Computed values

Calculations on LiNbS3 in No. 148 with SevenNet-l3i5 (machine-learned potential) (remark: without LO-TO splitting) yield a highest-frequency Γ mode without LO–TO splitting of 372 1/cm.